At the DFT-r2SCAN level, rhombohedral CaAu4Ga2Sn in R-3m shows an interband imaginary permittivity ε″ at 3 eV of 7.5 and an interband imaginary permittivity ε″ at 5 eV of 4.3.